compound; space group; system; method; remark; result
a shorted capacitor of polar (Pca21) Hf0.5Zr0.5O2 (111) between Rh(111) electrodes; -; 6 cation planes thick, ordered alloy, fcc Rh strained to fit the film, abrupt single-domain model, polarization counted from cubic fluorite, polarized from bottom to top, with one O vacancy just under cation plane 3 from the bottom (by its place in the cubic fluorite), on a site that is threefold in the bulk, one per 45 Å², neutral cell, planes counted from the interface that the polarization points away from; r2SCAN+rVV10; "not checked against measurements; the defect may be spread over several sites"; "Fermi-level-referenced band shift from the defect at cation plane 1 -0.23 eV; Fermi-level-referenced band shift from the defect at cation plane 2 -0.32 eV; Fermi-level-referenced band shift from the defect at cation plane 3 -0.29 eV; Fermi-level-referenced band shift from the defect at cation plane 4 -0.24 eV; Fermi-level-referenced band shift from the defect at cation plane 5 -0.12 eV; Fermi-level-referenced band shift from the defect at cation plane 6 -0.03 eV"
Al(CH3)2 on iPr-amd-precovered Al/Ni-terminated NiAl(110) (1.2 iPr-amd/nm²); -; 1.64 nm² cell, iPr-amd: N,N'-diisopropylacetamidinate; RPBE//rev-vdW-DF2; "the same calculation in rev-vdW-DF2 missed its lab check on clean surfaces; the clean surface's cell may differ in width"; coverage-induced change in adsorption energy from the clean surface (positive if weaker) 0.45 eV
Au at the Cu(111)/3C-SiC(111) coincidence interface with Si-terminated SiC; -; one solute atom per 0.72 nm², matched at 13:9 surface cells, rotated by 13.9°, SiC strained by -1.4% and -1.4%; r²SCAN; "not checked against measurements; an idealized interface, with no sites tried inside the SiC; the conductor would break within itself first"; surface segregation energy, substitutional solute in bulk Cu to the Cu fracture surface, negative if bound -0.63 eV
gaseous CrO2(NMe2)2; -; name: bis(dimethylamido)dioxochromium; binary-encounter-Bethe (BEB) theory on G0W0 levels//ωB97X-D3(BJ); not checked against measurements; "total electron ionization cross section at 10 eV 0.304 Å²; total electron ionization cross section at 12 eV 0.958 Å²; total electron ionization cross section at 15 eV 2.97 Å²; total electron ionization cross section at 20 eV 7.83 Å²; total electron ionization cross section at 30 eV 15.2 Å²; total electron ionization cross section at 50 eV 21.7 Å²"
amorphous Ga-Zn mixed oxide with a molar Ga-to-Zn ratio of 5:1; -; Ga atom (bonded to 4 O at 1.82 to 1.88 Å) (the higher in coupling of 2 such), defect-free, quenched sample 3; LAK on r2SCAN geometries; "such values missed their lab check; a learned potential made the glass"; gallium-71 quadrupolar coupling C_Q 16.8 MHz
In-Ga-Zn oxide (amorphous, 2:1:2 metal atomic ratio); -; "Ga atom (bonded to 4 O; 2.72 Å from the defect) at interstitial H (charge -1; as a hydroxyl; nearest metals In at 2.6 Å, In at 2.7 Å, Ga at 2.7 Å, In at 2.8 Å and In at 3.0 Å)"; r²SCAN; "such values missed their lab check; a learned potential made the glass; it may ionize in a larger cell; metals trap two of the electrons, and in HSE06 such forms are almost never as stable as charge +1; includes a lasting rearrangement of the glass"; "gallium-71 quadrupolar coupling C_Q 32.6 MHz; η (EFG) 0.28"
InGaZnO4; P2/m; Os substituting for Ga, Ga and Zn ordered in rows, charge 0, spin 3/2, about Cs symmetry, nucleus: In with 6 O at 2.14 to 2.24 Å, 3.63 Å from the atom with the most spin, mean of 2 alike; HSE; "rough, as it's sensitive to the k-mesh; the isotropic part lacks core polarization"; "¹¹⁵In HFC tensor principal value closest to zero 14.3 MHz; principal ¹¹⁵In hyperfine coupling constant of intermediate magnitude 14.4 MHz; ¹¹⁵In hyperfine A-tensor eigenvalue with the largest absolute value 17.2 MHz"
rutile SnO2; P42/mnm; F on O's site next to Zn on Sn's site, in its lowest form at each charge; HSE; not checked against measurements; relaxation volume of the defect with charge 0 2.6 Å^3
the reaction MoO(PhEt)* → MoO* + PhEt* on Mo(321); -; PhEt: ethylbenzene; harmonic transition-state theory on r2SCAN+rVV10//rev-vdW-DF2; "the same calculation in rev-vdW-DF2 missed its lab check on barriers; an adsorbate's ring lies on the surface, and has nearly left its metal"; "decadic logarithm of the forward rate coefficient in s⁻¹ at 200 °C 3.4; decadic logarithm of the forward rate coefficient in s⁻¹ at 300 °C 5.0; decadic logarithm of the forward rate coefficient in s⁻¹ at 400 °C 6.2"
the gas-phase protolysis Ga(CH3)3 + CH3CH(CH3)OH → Ga(CH3CH(CH3)O)(CH3)2 + CH4; -; -; CCSD(T)//ωB97X-D3(BJ); -; enthalpy of reaction at 298 K -92.6 kJ/mol
the reaction Co(iPr-amd)2* → Co(iPr-amd)* + iPr-amd* on Co/Si-terminated CoSi(100); -; iPr-amd: N,N'-diisopropylacetamidinate; optB88-vdW//rev-vdW-DF2; "the same calculation in rev-vdW-DF2 missed its lab check; close to its periodic image, so may depend on the cell's size; no saddle was found on the path"; "activation energy along the proposed path, from the adsorbed reactant 0.00 eV; energy of the highest point on the proposed path relative to the gas-phase reactant -4.43 eV"
W-O bond breaking by HF2⁻(aq) in WO3 modeled as a WO2(OH)-OWO2OH cluster; -; 1 further explicit water, etchant at 1 mol/L, a path on which the metal first binds the new group; B3LYP-D4/C-PCM; "this method missed its lab check; the metal has fewer neighbors than in many solids, so may react far more easily than its film; the metal may hold too few waters; with so few waters the barrier may be far off; ωB97M-V's barriers on metals are below measured ones; forms with a further bridge, which can be much lower, were left out"; ΔG at 25 °C from the lower to the upper of the two points defining the ωB97M-V barrier 25.9 kJ/mol
unbroken C-O bond near the SiO2-on-4H-SiC(1-100) interface; -; 0.4 Å into the amorphous SiO2 from interface 1, total charge 0, reaction: C-O + H2 → C-H + H-O; HISS + transition-state theory with a kT/h prefactor; "one path at one site in one model; may include a change elsewhere in the stack; not checked against measurements"; "lg(kf/s⁻¹), ZPE-corrected, at 125 °C -22.6; lg(kf/s⁻¹), ZPE-corrected, at 400 °C -7.9; zero-point-corrected log10 of the reverse reaction rate in s⁻¹ at 125 °C -41.2; zero-point-corrected log10 of the reverse reaction rate in s⁻¹ at 400 °C -18.9"
hydroxylated wurtzite ZnO(0001) bearing 5.6 bridging OH groups per nm²; -; "reaction O-ZnCl* + H2O → O-Zn(OH)* + HCl (co-reactant's ligand exchange; following O-H* + ZnCl2 → O-ZnCl* + HCl; the grafted Zn is bonded to one O and one OH of the surface), 1.08 nm² cell"; rev-vdW-DF2//r2SCAN+rVV10; "not checked against measurements; the polar slab has an unscreened field; the reference surface relaxed to a lower form; the surface rearranged as it relaxed"; overall reaction energy at the most favourable site found (isolated reactants → isolated products) 0.84 eV
shorted FeCAP made of (001)-oriented Pca21 Hf0.5Zr0.5O2 and (0001)-oriented, nitrogen-terminated WN electrodes; -; 8 cation planes thick, ordered alloy, NiAs-type WN strained to fit the film, abrupt single-domain model, polarization counted from cubic fluorite; PBEsol in Quantum ESPRESSO on r2SCAN+rVV10 geometries; "the same calculation in HSE06 missed its lab check; the electrode is strained by up to 7.2%; the relaxation didn't fully converge; an electrode reconstructed"; "EC − EF at the interface that the polarisation points away from 0.95 eV; Φn (P pointing toward the interface) 2.79 eV; EF − EV at the interface that the polarisation points towards 1.30 eV"
bare bixbyite Y2O3(111); -; "C atom (in C2H5S; bonded to 3 H and C) of reacted EtSH (split into C2H5S (on Y) and H (on O)), coverage 0.52 per nm²"; r2SCAN on r2SCAN+rVV10 geometries; other products may be lower; "atoms-in-molecules (AIM) charge on C in the ground state 0.02 e; Bader charge on core-ionised C, counting the hole's positive charge -1.11 e; gain in QTAIM electron population of the adsorbate due to the core hole (exaggerates the charge transfer) 0.12"
layered hexagonal (held flat) AlN with Zn on 8.33% of the cation sites and Ti on 8.33% of the cation sites; -; clamped to the wurtzite phase's (0001) plane at +3% biaxial strain, one quasi-random Al40Zn4Ti4N48 cell; HSE06 on r2SCAN+rVV10 geometries; not checked against measurements; ΔE relative to the wurtzite film 162.3 meV per formula unit
NbF5 adsorbed on the Si-terminated (10-12) face of NbSi2 after preadsorption of 3.3 N(CH3)2 species per nm²; -; 1.53 nm² cell; rev-vdW-DF2; "the surface itself rearranges; an adsorbed state may be short-lived; the search may have missed a lower arrangement of the layer"; "Bader charge on the adsorbate (net) -2.08 e; change in work function due to adsorption 0.35 eV; ω_max of the adsorbate (harmonic) 565 cm⁻¹"
Si0.5Ge0.5(100) in which the dimer Si carries OH and the dimer Ge carries H, alternating sides along the row; -; band of the bend of GeH bonded to Ge and two Si (2 modes per cell) at the reacting site before the step O-H* + Hf(NMe2)4 → O-Hf(NMe2)3* + HNMe2, 1.2 nm² cell; r2SCAN+rVV10; one random arrangement of the alloy; "ω_harm (lowest mode of the band) 548 cm⁻¹; upper end of the band's harmonic frequency range 566 cm⁻¹"
TiTaN2; I4_1/amd; one H atom captured by the N monovacancy, H next to 3 Ti and 3 Ta; r²SCAN; "not checked against measurements; the real crystal is probably full of vacancies, unlike this ideal one"; "interstitial H–vacancy binding energy without zero-point correction (positive = attractive) 2.31 eV; E_bind(H_i–vacancy) incl. ZPE (attraction positive) 2.41 eV"
SiC; P6_3mc; He_i at the Si-terminated core of the 90° Shockley partial of a basal-plane dislocation, 4H polytype, Burgers vector 1/3⟨1-100⟩, line along ⟨11-20⟩, glide plane (0001), core structure: glide set, with the double-period reconstruction, one defect per 12.3 Å of line; HSE06 on r2SCAN geometries; the same calculation in r2SCAN missed its lab check in Si; Eb to the dislocation (q = 0, Eb > 0 attractive) 0.57 eV
Ni2Si; Pnma; Cd substituting for Ni, the lowest of the inequivalent sites; r²SCAN; -; "net Bader charge of cadmium 0.31 e; atomic magnetic moment of cadmium 0 Bohr magnetons; relaxation volume 11.0 Å^3; closest Cd-Si contact 2.55 Å; closest Cd-Ni contact 2.59 Å"
In-Ga-Zn oxide (amorphous, 2:1:1 metal atomic ratio); -; "Zn atom (bonded to 4 O; to 3 O without the defect; 2.40 Å from the defect) at interstitial H (charge -1; as a hydroxyl; nearest metals Zn at 2.4 Å, Zn at 2.4 Å, Ga at 2.8 Å, In at 2.9 Å and Ga at 3.0 Å)"; LAK on r2SCAN geometries; "such values missed their lab check; a learned potential made the glass; it may ionize in a larger cell; metals trap two of the electrons, and in HSE06 such forms are almost never as stable as charge +1; the sign means little, as η is near 1"; ⁶⁷Zn quadrupolar coupling constant C_Q 26.4 MHz
cubic InP; F-43m; Cd substituting for In paired with a vacant P site, charge +2, atom: P with 1 Cd at 2.48 Å and 3 In at 2.53 to 2.57 Å, 2.5 Å from the defect; r²SCAN; -; "QTAIM atomic charge of P in the ground state -0.81 e; Bader charge difference Δq of P (defective minus pristine crystal) 0.01 e"
a single Ta adatom on Au(111) under 3% of biaxial tension; -; -; GGA-PBEsol; "the same calculation in r2SCAN+rVV10 missed its lab check on metal adatoms; the adatom is metastable, as it's lower once it enters or rearranges the surface"; E_ads (vs. isolated atom, negative = bound) -5.397 eV
(110)-cut slab of alpha-PbO2-type GeO2 (Pbcn) with 4 cationic layers and vacuum on both sides; -; indexed on a 4.3 × 5.3 × 4.8 Å cell, with 2 HF taken up on each face per 33 Å² cell; one-shot HSE06 on r2SCAN+rVV10 orbitals and geometries; "not checked against measurements; sensitive to the arrangement of H; the k-mesh can miss a band edge"; "ionization energy averaged over both surfaces 9.61 eV; EA (average of both surfaces) 5.07 eV; computed energy gap (counting any surface states) 4.5 eV"
bare (100)-oriented TiC surface; -; ordered monolayer of the phosphonic acid C4H11O3P (R-PO(OH)2 → RPO3H* + ½ H2, R = butyl), 3.57 molecules per nm², 1 per cell; BEEF-vdW on rev-vdW-DF2 geometries; not checked against measurements; "ΔE_rxn per molecule (vs uncoated surface + gas, negative if favourable) -1.57 eV; work function of the unfunctionalized surface 4.65 eV"
m-ZrO2; -; In substituting for Zr, charge +1, spin 1, about C1 symmetry, nucleus: O with 3 Zr at 2.10 to 2.17 Å and 1 O at 2.32 Å, 5.07 Å from the atom with the most spin; DD-PBE0 on HSE06 geometries; a lower, rearranged state exists; "a_iso(¹⁷O) -22.5 MHz; ¹⁷O dipolar hyperfine coupling T (A∥ = a_iso + 2T) -24.7 MHz; e²qQ/h for ¹⁷O -4.74 MHz; net spin within the atom's Voronoi cell 0.305 electrons"
single Pt adatom at a type-A step edge (square microfacet) of Hf(0001); -; -; transition-state theory on RPBE with PBEsol's prefactor; "the same calculation in r2SCAN+rVV10 missed its lab check on barriers; the slab's magnetism may be an artefact; the prefactor is assumed, and may be tenfold off"; "interlayer mass-transport rate per path, exchange mechanism, downward, at 25 °C 1.8e-05 s⁻¹; interlayer mass-transport rate per path, exchange mechanism, downward, at 100 °C 0.050 s⁻¹; interlayer mass-transport rate per path, exchange mechanism, downward, at 250 °C 400 s⁻¹; interlayer mass-transport rate per path, exchange mechanism, downward, at 400 °C 59000 s⁻¹"
Ti substituting for Co at the coincidence interface between O-terminated α-quartz SiO2(0001) and B20 CoSi(001); -; most stable site, one solute atom per 1.54 nm², matched at 8:7 surface cells, rotated by 0°, SiO2 strained by 2.9% and 1.8%; r²SCAN; "an idealized interface, with no sites tried inside the SiO2; the partner has distorted; r2SCAN probably overstates its magnetism; the host has moments that may be an artifact; the interface was relaxed in a higher electronic state"; "nearest O neighbour distance from the Ti solute 2.01 Å; nearest Co neighbour distance from the Ti solute 2.42 Å; nearest Si neighbour distance from the Ti solute 2.54 Å; QTAIM charge of the Ti solute 1.50 e; local magnetic moment of the Ti solute from Hirshfeld analysis 0.22 Bohr magnetons; volume of the Voronoi polyhedron around the Ti solute 14.4 Å^3"
initially unpassivated ruthenium (10-10) surface with chlorine adsorbed to an areal density of 8.7 atoms/nm²; -; removal of one surface atom as RuCl4(g), 0.92 nm² cell; r2SCAN+rVV10; "not checked against measurements; an upper bound; its electronic state is in doubt; r2SCAN+rVV10's magnetism here may be an artefact"; E_rem, lowest value among the sites found, any ligands sourced from the surface 9.32 eV
amorphous In-Ga mixed oxide with a molar In-to-Ga ratio of 1:2; -; "Ga atom (bonded to 5 O; to 4 O without the defect; 3.81 Å from the defect) at interstitial H (charge +1; as a hydroxyl; nearest metals Ga at 2.5 Å, Ga at 2.6 Å, Ga at 2.8 Å, Ga at 2.9 Å and In at 3.1 Å)"; r²SCAN; "such values missed their lab check; a learned potential made the glass; includes a lasting rearrangement of the glass"; "gallium-71 quadrupolar coupling C_Q -17.0 MHz; η (EFG) 0.87"